Simulation summary

Calculations on a surface Ru atom (bonded to 9 Ru, and to Si of the adsorbate; level with the adsorbate-free surface's top heavy atom; one of 3 alike) beside reacted SiCl2 (split into ClSi (on Ru) and Cl (on Ru)) on bare Ru(0001) (coverage 0.99 per nm²) with PBEsol ΔSCF on r2SCAN+rVV10 geometries (remark: its lab check passed, but had no case like this; other products may be lower) yield a core-level Ru 3d5/2 binding energy (from the Fermi level, calibrated to one measured line) of 279.60 eV and a core-level Ru 3d5/2 binding-energy shift (relative to the substrate's own line) of -0.40 eV.